First-principles data

Crystal & Space group & Case & Method & Surface energy [J/m2] \\
\hline
Ag2Ta4O11 & R-3c, no. 167 & (01-12) face & r²SCAN & 1.16 \\
ZrZnGa2 & P42/mmc & (112) surface & r²SCAN & 1.33 \\
TaIrPd4Pb2 & I4/mmm, no. 139 & (001) face & r²SCAN & 0.22 \\
Ca2BiTaO6 & R3, no. 146 & (01-12) face & r²SCAN & 1.04 \\